DFT results

O vacancy next to 2 substitutional N on 2 neighboring O sites, near the interface of amorphous SiO2 on amorphous InGaZnO4, 1.3 Å from interface 1 on the amorphous InGaZnO4 side; HSE06 (remark: one site in one model; a lower structure may be missing; the defect moves or rebonds away from this site; an unsure charge correction; not checked against measurements); passivation reaction energy (negative if exothermic) exchanging atoms with N2 molecules and O2 molecules (Fermi level at mid-gap of amorphous InGaZnO4): 7.22 eV